Calculated properties

Task: estimate the r²SCAN result for SnPd2Te (No. 14).
Answer: Pd 4d orbital occupancy per atom 9.3, Pd 4d-band center vs. EF (occupied states) -3.46 eV, Sn 5s orbital occupancy per atom 1.5, Sn 5s-band center vs. EF (occupied states) -7.72 eV, Sn 5p orbital occupancy per atom 2.5 and Sn 5p-band center vs. EF (occupied states) -3.59 eV